First-principles data

BEEF-vdW gives In2GaBAs4 (#25) (remark: doubtful: the k-points may have missed a band edge, or a crossing of bands) a calculated gap between filled and empty levels of 0.114 eV. DFT-PBEsol gives a (11-20)-oriented surface of Ca4N2BrI (#166) (5.6 Å film) an electron affinity of 2.44 eV. HISS predicts that the (110) surface of Mg2ZnS2Se (Cmc21) (6.0 Å film) (remark: doubtful: it includes the strain energy of another functional's geometry) has a surface energy of 0.52 J/m². DFT-r2SCAN predicts that Li substituting for Mg in RbNaMg2Bi2 (P4mm) (1 in 8) has a calculated widest gap near the Fermi level of 0.548 eV and a calculated gap between filled and empty levels of 0.000 eV. DFT-r2SCAN gives Nb2Co7 (C2/m) (remark: doubtful; without LO-TO splitting) a highest zone-center phonon frequency of 382 cm⁻¹. DFT-HSE06 gives NaTmS2 (#166) (remark: doubtful) a calculated band gap of 2.97 eV. MS0 predicts that a (1 0 0)-oriented surface of Li2AcBS4 (#121) (12.6 Å film) (remark: doubtful: it includes the strain energy of another functional's geometry) has a surface energy of 0.73 J/m². r2SCAN-L predicts that Ta2WS5Se (#8) (remark: doubtful: it includes the strain energy of another functional's geometry) has a formation energy of -1.03 eV per atom. N12 predicts that Ga-site Hf in α-Ga2O3 (#167) (6.25% Hf) has a calculated widest gap near the Fermi level of 2.885 eV and a calculated gap between filled and empty levels of 0.000 eV. Experiment gives undoped Ga2O3 (α, corundum, R-3c) a band gap of 5.1 eV. DFT-HSE06 predicts that Ti-site W in TiRh2Sn (#139) (1 in 8) has a density of states within about 0.4 eV of the Fermi level of 0.258 states/eV per atom. DFT-PBEsol predicts that Cu-site Ni (site 2 of 3) in η2-AlCu (1 in 15) has a substitution energy of -0.90 eV. DFT-HSE06 predicts that a neutral As vacancy (site 1 of 2) in In2Ga2PAs3 (C2) (32-atom cell) has a calculated widest gap near the Fermi level of 1.099 eV and a calculated gap between filled and empty levels of 0.000 eV. DFT (LDA) gives the (010) surface of Ba2GeNAs (P21/m) (8.4 Å film) an electron affinity of 2.42 eV. MS0 predicts that Bi-site Pb in Na2YBiTe4 (#10) (1 in 4) (remark: doubtful: it includes the strain energy of another functional's geometry) has a substitution energy of 0.43 eV. r2SCAN+rVV10 gives a (11-20)-oriented surface of CoAu2CuSn4 (#156) (4.1 Å film) (remark: doubtful: it includes the strain energy of another functional's geometry) a surface energy of 1.03 J/m². r2SCAN+rVV10 predicts that a (11-20)-oriented surface of BaVF6 (#166) (11.1 Å film) has a net magnetic moment of 0.12 μB per atom. r2SCAN+SOC gives a (10-10)-oriented surface of LaPdSn (#189) (19.7 Å film) a work function of 2.69 eV. DFT-r2SCAN predicts that a neutral vacancy on the Os sublattice in ScOsGe (#189) (27-atom cell, from the pure elements) has a formation energy of 1.05 eV. TM predicts that O-site S in BaAuO2 (#194) (1 in 16) has a density of states within about 0.4 eV of the Fermi level of 1.108 states/eV per atom. DFT-HSE06 gives HgZnSTe (I212121) a calculated widest gap near the Fermi level of 1.180 eV and a calculated gap between filled and empty levels of 1.180 eV. r2SCAN+D3(BJ)-ATM predicts that a 2D sheet of HfVS2Se2 (#8) (1 layer) has a density of states within about 0.2 eV of the Fermi level of 0.258 states/eV per atom, a spin polarisation near the Fermi level of 64.54 % and a largest spin moment on one atom of 1.343 μB. WC predicts that Al-site Pb (12-fold site) in Ti2Co3Al3 (#99) (1 in 12) (remark: doubtful: it includes the strain energy of another functional's geometry) has a substitution energy of 1.68 eV. DFT-HSE06 predicts that a (1 0 0)-oriented surface of CdHg3ZnTe5 (#44) (6.8 Å film) has a mean distance to the nearest neighbour of 2.745 Å, a distance between the film's outermost nuclei of 5.029 Å and a shortest distance between two atoms of 2.620 Å. CHGNet 0.3.0+D3(BJ) (machine-learned potential) gives a (1 1 0)-oriented surface of Rb2VF2Cl4 (#12) (16.8 Å film) a surface energy of 0.15 J/m².